{"formula": "amorphous SiO2 with 4.1 OH per 100 Å² of surface", "case": "Mo(C6H6)2 adsorbed on a full inhibitor layer of bis(dimethylamino)dimethylsilane (bound by SiMe2(NMe2)2 + H* → SiC4H12N* + C2H7N; 2.1 per nm²), cell footprint 1.45 nm², gas pressure set to 10 Pa", "xc": "transition-state theory on ωB97M-V//r2SCAN+rVV10", "remark": "not checked against measurements; a structure isn't fully relaxed; one patch of a glass that a learned potential made; the slab has a lower form; with estimated vibrations", "log10 of the fractional coverage of physisorbed or chemisorbed intact molecules in equilibrium with the gas at 250 °C, not counting reactions": -5.4}